Task: estimate the PBEsol result for ordered VNiGe0.25Si0.75 [Pm, no. 6].
Answer: V-site bond distance averaged over the first neighbor shell 2.687 Å